| Formula | Symmetry | Case | Functional | Remark | Result |
|---|---|---|---|---|---|
| NbMoSe4 | P-6m2 | Sb dopant on a Se site (next to 3 Mo), with 25% antimony | optB88-vdW | - | D(E) averaged from about 0.4 eV below to about 0.4 eV above EF 0.805 states/eV per atom |
| filled skutterudite LaRu4P12 | - | neutral Ru self-interstitial, 34 atoms per supercell | DFT-PBEsol | - | D(E) averaged from about 0.4 eV below to about 0.4 eV above EF 0.181 states/eV per atom |
| WMo2TaN4 | P-6m2 | Sn dopant on a Mo site, 1 out of 8 | DFT-PBEsol | - | D(E) averaged from about 0.4 eV below to about 0.4 eV above EF 0.333 states/eV per atom |
| Co2Ni3Al5 | Cmmm | neutral Ni-on-Al antisite (next to 6 Co and 2 Ni), 40-atom cell | DFT-PBEsol | - | D(E) averaged from about 0.4 eV below to about 0.4 eV above EF 0.561 states/eV per atom |
| In2AlAsSb2 | P3m1 | Se dopant on a Sb site (next to 1 Al and 3 In), 1 out of 8 | vdW-DF2 | doubtful | D(E) averaged from about 0.4 eV below to about 0.4 eV above EF 0.132 states/eV per atom |
| Zr3CN | R3c | - | DFT-PBEsol | - | D(E) averaged from about 0.4 eV below to about 0.4 eV above EF 0.604 states/eV per atom |
| TiTaC2 | R-3m | P dopant on a C site, 1 out of 14 | DFT-PBEsol | - | D(E) averaged from about 0.4 eV below to about 0.4 eV above EF 0.309 states/eV per atom |
| ZrTa2C3 | P-3m1 | neutral Ta-site vacancy, 24 atoms per supercell | DFT-PBEsol | - | D(E) averaged from about 0.4 eV below to about 0.4 eV above EF 0.264 states/eV per atom |
| SbTe2I | Pmma | neutral I-site vacancy, 32 atoms per supercell | DFT-r2SCAN | doubtful | D(E) averaged from about 0.4 eV below to about 0.4 eV above EF 0.356 states/eV per atom |
| NiAl | R-3m | - | DFT-PBE | - | D(E) averaged from about 0.4 eV below to about 0.4 eV above EF 0.431 states/eV per atom |
| TaMo3S8 | P-6m2 | - | DFT-PBEsol | - | D(E) averaged from about 0.4 eV below to about 0.4 eV above EF 0.172 states/eV per atom |
| Ta2NbCo9 | P-3m1 | - | DFT-PBEsol | - | D(E) averaged from about 0.4 eV below to about 0.4 eV above EF 1.114 states/eV per atom |
| NbMoTe4 | P-6m2 | - | optB88-vdW | - | D(E) averaged from about 0.4 eV below to about 0.4 eV above EF 0.476 states/eV per atom |
| Ta2PbSiGe4 | P-42m | - | DFT-r2SCAN | - | D(E) averaged from about 0.4 eV below to about 0.4 eV above EF 0.562 states/eV per atom |
| Pt2Ni6GeSi3 | Pm | As dopant on a Si site (site 1 of 3), 1 out of 6 | DFT-PBEsol | - | D(E) averaged from about 0.4 eV below to about 0.4 eV above EF 0.346 states/eV per atom |
| Fe2Co3Ag3 | P4mm | Ni dopant on a Fe site (4-fold site), with 25% nickel | DFT-PBE | - | D(E) averaged from about 0.4 eV below to about 0.4 eV above EF 0.833 states/eV per atom; spin polarization near the Fermi level -59.25 %; net μ_spin per cell 18.61 Bohr magnetons; maximum spin magnetic moment on a single atom 2.818 Bohr magnetons |
| Pt4S2Se5Te | Cm | As dopant on a S site (site 1 of 2), with 25% arsenic | DFT-PBE | doubtful: the average over energy may be far from the value at the Fermi level itself, and can even change the other way | D(E) averaged from about 0.4 eV below to about 0.4 eV above EF 0.249 states/eV per atom |
| delta-molybdenum mononitride | P6_3mc | F dopant on a N site (site 2 of 2), 1 out of 16 | DFT-r2SCAN | - | D(E) averaged from about 0.4 eV below to about 0.4 eV above EF 0.385 states/eV per atom |
| Li4MgHg2Ge | R3m | Pb substituting for Hg (8-fold site), 1 in 8 | PBE+D3(BJ) | - | D(E) averaged from about 0.4 eV below to about 0.4 eV above EF 0.223 states/eV per atom |
| Ge3Si2C3 | P3m1 | neutral Si-site vacancy (site 2 of 2), 32 atoms per supercell | PBE+D3(BJ) | - | D(E) averaged from about 0.4 eV below to about 0.4 eV above EF 0.142 states/eV per atom |
| titanium diantimonide | I4/mcm | neutral H interstitial, 24 atoms per supercell | DFT-PBE | - | D(E) averaged from about 0.4 eV below to about 0.4 eV above EF 0.435 states/eV per atom |
| PtSeTe | P-3m1 | - | r2SCAN+rVV10 | - | D(E) averaged from about 0.4 eV below to about 0.4 eV above EF 0.340 states/eV per atom |
| ZrTiSi4 | F222 | - | SCAN | - | D(E) averaged from about 0.4 eV below to about 0.4 eV above EF 0.338 states/eV per atom |
| Ti3Se4 | P6_3/m | - | DFT-PBEsol | - | D(E) averaged from about 0.4 eV below to about 0.4 eV above EF 0.627 states/eV per atom |
| A7 antimony | - | Si on a lattice site, biaxial ε∥ = +1.5% on (0001), doping level 1/32 | DFT-PBE | - | D(E) averaged from about 0.4 eV below to about 0.4 eV above EF 0.279 states/eV per atom |
| Ge2SbGaTe5 | P3m1 | Zn dopant on a Ga site, 1 out of 4 | rev-vdW-DF2 | - | D(E) averaged from about 0.4 eV below to about 0.4 eV above EF 0.341 states/eV per atom |
| Si5C | C2/m | neutral Si-site vacancy (site 4 of 5), 24 atoms per supercell | LAK | - | D(E) averaged from about 0.4 eV below to about 0.4 eV above EF 0.138 states/eV per atom |
| CrFe | Pm-3m | - | DFT-PBEsol | - | D(E) averaged from about 0.4 eV below to about 0.4 eV above EF 1.583 states/eV per atom; spin polarization near the Fermi level 56.31 %; maximum spin magnetic moment on a single atom 1.339 Bohr magnetons |
| MgGa3 | P6_3/mmc | neutral H interstitial, 24 atoms per supercell | BLYP | doubtful | D(E) averaged from about 0.4 eV below to about 0.4 eV above EF 0.393 states/eV per atom |
| Nb5Se4 | I4/m | neutral Nb vacancy (12-fold site), 27-atom cell | optB88-vdW | - | D(E) averaged from about 0.4 eV below to about 0.4 eV above EF 0.590 states/eV per atom |
| InGaPSb | R3m | Cd dopant on a Ga site, with 14.3% cadmium | PW91 | - | D(E) averaged from about 0.4 eV below to about 0.4 eV above EF 0.139 states/eV per atom |
| Co3Ni4Sn4 | P3m1 | - | DFT-r2SCAN | - | D(E) averaged from about 0.4 eV below to about 0.4 eV above EF 0.680 states/eV per atom; spin polarization near the Fermi level -39.18 %; maximum spin magnetic moment on a single atom 1.370 Bohr magnetons |